| Formula | Symmetry | Case | Functional | Remark | Result |
|---|---|---|---|---|---|
| strontium metasilicate | #221 | calcium-for-strontium substitution, 1-in-8 replacement | r2SCAN+D3(BJ)-ATM | - | substitutional energy -0.36 eV |
| Cs2Sr2AsBi | P4mm | Sn substituting for Bi, 1 in 4 | r2SCAN | - | cell parameter a 5.602 angstrom; c 8.795 angstrom; ⟨d_NN⟩ (dopant site, 5-fold coordination) 3.471 angstrom; per-atom volume change ΔV/V_0 0.148 % |
| KYO2 | P63/mmc | neutral H interstitial, 32-atom cell | PBEsol | - | calculated width of the largest electronic gap close to E_F 3.535 eV; calculated energy gap between occupied and unoccupied states 0.000 eV |
| Sr4Pb4S4Te3Se | R3m | - | PBEsol | - | formation energy referenced to the R3m phases of SrPbSSe and SrPbSTe 8.753 meV atom⁻¹; directional harmonic mean hole mass ⟨1/m_h*⟩⁻¹ 0.405 mₑ |
| W2MoVTe8 | #156 | - | HSE06 | doubtful: the moment doesn't fit the electron count, so bands are partly filled on this k-mesh | calculated energy gap between occupied and unoccupied states 0.000 eV; maximum spin magnetic moment on a single atom 1.829 Bohr magnetons |
| Zr2PdAl | - | (110) film, thickness: approx. 11 Å | r2SCAN | - | density of states N(E) averaged over approximately E_F ± 0.2 eV 0.685 states/eV per atom |
| TiSn3S4Te4 | #12 | neutral missing tellurium atom (next to 2 Sn, 1 Te and 1 Ti), supercell size: 36 atoms, reference: pure elements | PET-OMAD-S (machine-learned potential) | - | defect formation energy 0.58 eV |
| CoNiCuAl2 | #156 | platinum-for-copper substitution, 1-in-6 replacement | r2SCAN | - | cell parameter a 3.926 angstrom; c 4.892 angstrom; ⟨d_NN⟩ (dopant site, 11-fold coordination) 2.644 angstrom; per-atom volume change ΔV/V_0 0.856 % |
| HfTi5N5 | #12 | - | SevenNet-l3i5 (machine-learned potential) | - | polycrystalline shear modulus in the Voigt-Reuss-Hill approximation 120.4 GPa; Young's modulus E in the Hill approximation 308.8 GPa; Poisson's ratio (Voigt–Reuss–Hill average) 0.282 |
| LaBi3 | #139 | - | TM | - | density of states N(E) averaged over approximately E_F ± 0.2 eV 0.706 states/eV per atom; ⟨v_F⟩ 6.767 10⁵ m/s |
| Ba3ReO6 | I4/m | - | r2SCAN | - | cell parameter a 6.113 angstrom; c 8.965 angstrom; crystal density 6.883 g cm⁻³; average nearest-neighbor distance 2.149 angstrom; Ba–neighbour distance averaged over the 6 closest atoms 2.761 angstrom |
| ordered Cd0.5Hg0.5BeTe2 | #121 | - | r2SCAN | - | E_form -0.36 eV per atom |